First-principles data

r2SCAN meta-GGA run on Zr3AsSe (Pnma), (013) surface finished: adsorption energy of intact CO (r²SCAN) = -2.40 eV